Simulation summary

Task: estimate the LAK on r2SCAN geometries result for an O atom (bonded to 1 In, 1 Ga and 1 Zn; to 2 In, 1 Ga and 1 Zn without the defect; 3.05 Å from the defect) at interstitial H (charge -1; as a hydroxyl; nearest metals Ga at 2.2 Å, In at 2.6 Å, In at 2.6 Å, Zn at 2.9 Å and In at 3.4 Å) in amorphous InGaZnO4 (cooled at 270 K/ps) (remark: such values missed their lab check; a learned potential made the glass; it may ionize in a larger cell; metals trap two of the electrons, and in HSE06 such forms are almost never as stable as charge +1).
Answer: ¹⁷O NMR quadrupolar coupling parameter C_Q 5.15 MHz